At the GFN1-xTB (tight binding) level, Ga3AlPAs3 (R3m) (at 4 GPa) shows a lowest optical phonon frequency at Γ (imaginary shown as negative) of 36.19 cm^-1. At the LDA level, In2BiAs (I-42d, #122) shows an incompressibility of 48 GPa. According to GGA-PBEsol, Tl2CaGeS4 (I-42m, #121) has a V/N of 24.4 A^3/atom. At the HSE12s level, BaRh2Sn (R-3m, #166) (-0.75% strain applied along the [0001] axis) shows a V/N of 24.2 A^3/atom.